Computed values

We ran transition-state theory on r²SCAN+rVV10 on the reaction O-H* + RuO4 → O-RuO3(OH)* at a full inhibitor layer of 2,2,6,6-tetramethyl-3,5-heptanedione (enol) (bound by Hthd + OH* → C11H19O2* + H2O; 1.4 per nm²) on amorphous SiO2 surface with an OH density of 4.1 nm⁻² (1.45 nm² slab cell, gas phase at 10 Pa) (remark: not checked against measurements; one patch of a glass that a learned potential made; the reference layer relaxed to a lower form; the slab has a lower form; with estimated vibrations) and found that its log10 of the pre-exponential factor for the reaction from the adsorbed state in s⁻¹ at 250 °C is 11.2 and its log10 k_fwd (k_fwd in s⁻¹, adsorbed reactant) at 250 °C is -1.7.
When the reaction SiHCl(g) + H* → SiH2Cl* (insertion in a surface bond) at a surface C atom on H-covered 4H-SiC(000-1) (0.98 nm² cell) is calculated with transition-state theory on r²SCAN+rVV10 (remark: not checked against measurements), the log₁₀ of the rate of crossing the barrier from the gas, per free site, in s⁻¹, at p = 1 Torr and T = 1100 °C is 0.2, the log₁₀ of the rate of crossing the barrier from the gas, per free site, in s⁻¹, at p = 1 Torr and T = 1350 °C is 0.6, the log₁₀ of the rate of crossing the barrier from the gas, per free site, in s⁻¹, at p = 1 Torr and T = 1600 °C is 0.9 and the log10 of the rate coefficient in s⁻¹ for crossing the barrier out of the adsorbed state at 1100 °C is 8.9.
When a Zn atom (bonded to 3 O; 3.19 Å from the defect) at interstitial H (charge +1; as a hydroxyl; nearest metals In at 2.5 Å, Ga at 2.7 Å, In at 2.7 Å, In at 2.8 Å and In at 3.1 Å) in amorphous In-Ga-Zn-O (In:Ga:Zn = 2:1:1) is calculated with DFT (r2SCAN) (remark: such values missed their lab check; a learned potential made the glass), the ⁶⁷Zn NMR quadrupolar coupling parameter C_Q is 56.3 MHz and the η_Q is 0.37.
We ran ωB97M-V/SMD//B3LYP-D4 on the Si-N cleavage reaction in the SiN_x wet etch by aqueous HF (model cluster Si(NH2)3-N(SiH3)2) (explicit solvation by 3 further H2O, 1 mol dm⁻³ etchant, associative mechanism as an alternative to the lowest route found) (remark: this method missed its lab check; ωB97M-V's Si-N barriers are far below those from measured etch rates) and found that its ΔG‡ at 25 °C (maximum rise in G from the reactants or any prior minimum) is 81.0 kJ mol⁻¹.
When an O atom (neighbours Ga at 1.85 Å (which has 4 O), Ga at 1.87 Å (4 O), Ga at 2.03 Å (4 O); 2.97 Å from the defect) at an O vacancy (charge +2; the missing O was bonded to 3 Ga and 1 Zn; nearest metals Ga at 1.9 Å, Zn at 2.4 Å, Ga at 2.4 Å, Ga at 2.5 Å and Ga at 3.2 Å) in amorphous ternary oxide containing gallium and zinc in a mole ratio of 5 to 1 is calculated with LAK on r²SCAN geometries (remark: such values missed their lab check; a learned potential made the glass), the ¹⁷O C_Q is 5.32 MHz and the η_Q is 0.04.
We ran transition-state theory on ωB97M-V//PBE0-D3(BJ) on the gas-phase reaction AsH2(OiPr) → AsH3 + Me2CO (remark: not checked against measurements) and found that its log10 k∞ (s⁻¹) at 200 °C is -16.8, its log10 k∞ (s⁻¹) at 300 °C is -11.6 and its log10 k∞ (s⁻¹) at 400 °C is -7.9.
We ran ωB97M-V//r²SCAN+rVV10 on [AlMe2Cl]2 adsorbed on hydroxylated α-Al2O3(0001), with 15.3 bridging OH per nm² (coverage 0.73 per nm², intact) (remark: not checked against measurements; partly dissociated, with a bond stretched by over 18%) and found that its ΔE_ads (negative means binding) is -1.67 eV.
We ran harmonic transition-state theory on rev-vdW-DF2 on the splitting of cyclo[C(CH3)CH2CH2CH2CH] into cyclo[C(CH3)CH2CH2CHCH] and atomic hydrogen on silicon-terminated PtSi(011) (all species adsorbed, axes b < a < c) (remark: this method missed its lab check on barriers; the saddle is mainly another motion than the bond's breaking) and found that its log10 k_f(200 °C) in s⁻¹ is 1.8, its log10 k_f(300 °C) in s⁻¹ is 4.0, its log10 k_f(400 °C) in s⁻¹ is 5.4, its log10 k_b (s⁻¹ per site, unit coverages) at 300 °C is 2.5 and its log₁₀ of the surface reaction probability per collision from the gas phase at 300 °C is -0.1.